First-principles data

DFT-PBEsol run on InGa3AlP5 in Imm2 (remark: without LO-TO splitting) finished: highest Γ-point phonon frequency = 444 cm^-1
vdW-DF3-opt2 run on SnIr2Sc3(110) surface in P4/mmm, #123, 8.8 Å thick film finished: calculated bandgap energy = 0.00 eV